Simulation summary

Calculations on AgNSe$_{2}$ (Imm2, orthorhombic) with optB88-vdW yield a D(E) averaged from about 0.2 eV below to about 0.2 eV above E$_{F}$ of 0.474 states/eV per atom and a ⟨v$_{F}$⟩ of 4.679 10⁵ m/s.
With PW91, we obtain for Cd (cadmium metal) (R-3m, rhombohedral) a D(E) averaged from about 0.2 eV below to about 0.2 eV above E$_{F}$ of 0.356 states/eV per atom and an E − E$_{hcp}$ of 11.49 meV/atom.
Measurements on MnZn3 (α) find an ordered moment of 2.5 μB (for Mn, neutron diffraction). Calculations on MnZn$_{3}$ (P-6m2, hexagonal) with LDA (remark: not the ground state) yield a D(E) averaged from about 0.2 eV below to about 0.2 eV above E$_{F}$ of 0.590 states/eV per atom, a ⟨v$_{F}$⟩ of 3.039 10⁵ m/s, a spin polarization near E$_{F}$ of 28.68 % and a highest spin moment of any atom of 1.297 Bohr magnetons.
Calculations on MnFePt$_{3}$Ni$_{3}$ (P4mm, tetragonal) with PBEsol yield a D(E) averaged from about 0.2 eV below to about 0.2 eV above E$_{F}$ of 0.798 states/eV per atom, a spin polarization near E$_{F}$ of -25.28 % and a highest spin moment of any atom of 3.413 Bohr magnetons.
With optB88-vdW, we obtain for PtPdTe4 (C2/m) a D(E) averaged from about 0.2 eV below to about 0.2 eV above E$_{F}$ of 0.451 states/eV per atom.
Calculations on Fe$_{3}$CoPdNi (P4mm, tetragonal) with PBEsol yield a D(E) averaged from about 0.2 eV below to about 0.2 eV above E$_{F}$ of 1.116 states/eV per atom, a spin polarization near E$_{F}$ of -73.10 % and a highest spin moment of any atom of 2.929 Bohr magnetons.
With PBEsol, we obtain for Al$_{3}$AgSn (Cm, monoclinic) (at 2.5 gigapascals) a D(E) averaged from about 0.2 eV below to about 0.2 eV above E$_{F}$ of 0.389 states/eV per atom.
Calculations on HfZrNb$_{2}$N$_{4}$ (P2/m, monoclinic) (+1.6% (001) biaxial strain, out-of-plane dimension fixed) with PBE yield a D(E) averaged from about 0.2 eV below to about 0.2 eV above E$_{F}$ of 0.357 states/eV per atom.
Calculations on Zr$_{2}$HfC$_{3}$ (P-3m1, trigonal) with PBE yield a D(E) averaged from about 0.2 eV below to about 0.2 eV above E$_{F}$ of 0.148 states/eV per atom, a Drude plasma energy ħω_p averaged over directions of 3.244 eV, an intraband plasma frequency ω$_{p}$ (E ∥ ab) of 3.241 eV, a free-carrier plasma energy in the c direction of 3.250 eV, a directionally averaged resistivity–mean free path product of 30.43 10⁻¹⁶ Ω m² and a ρλ perpendicular to the c-axis of 30.74 10⁻¹⁶ Ω m².
Calculations on SrScSn$_{2}$Si$_{2}$ (Amm2, orthorhombic) (ε$_{biax}$ = -0.5% in the (001) plane) with revTPSS yield a D(E) averaged from about 0.2 eV below to about 0.2 eV above E$_{F}$ of 0.425 states/eV per atom.
With r2SCAN, we obtain for TiWCo4 (F-43m) (+2.25% biaxial strain in the (111) plane) a D(E) averaged from about 0.2 eV below to about 0.2 eV above E$_{F}$ of 0.873 states/eV per atom, a spin polarization near E$_{F}$ of -20.95 % and a highest spin moment of any atom of 1.684 Bohr magnetons.
With PBEsol+SOC, we obtain for L12 yttrium trialuminide a D(E) averaged from about 0.2 eV below to about 0.2 eV above E$_{F}$ of 0.338 states/eV per atom and a ⟨v$_{F}$⟩ of 7.371 10⁵ m/s.
Calculations on BaCoCO$_{2}$ (P4/mmm, tetragonal) with PBE yield a D(E) averaged from about 0.2 eV below to about 0.2 eV above E$_{F}$ of 0.706 states/eV per atom, a spin polarization near E$_{F}$ of -45.99 % and a highest spin moment of any atom of 0.887 Bohr magnetons.
Calculations on HfVN2 (P-6m2) with PBEsol yield a D(E) averaged from about 0.2 eV below to about 0.2 eV above E$_{F}$ of 0.433 states/eV per atom.
Calculations on Fe$_{5}$PtNi$_{4}$ (P4/mmm, tetragonal) with r2SCAN yield a D(E) averaged from about 0.2 eV below to about 0.2 eV above E$_{F}$ of 0.603 states/eV per atom, a spin polarization near E$_{F}$ of -53.63 % and a highest spin moment of any atom of 2.995 Bohr magnetons.
Calculations on TaPbSe$_{2}$ (P-6m2, hexagonal) (at 4 gigapascals) with PBE yield a D(E) averaged from about 0.2 eV below to about 0.2 eV above E$_{F}$ of 0.396 states/eV per atom and a ⟨v$_{F}$⟩ of 5.004 10⁵ m/s.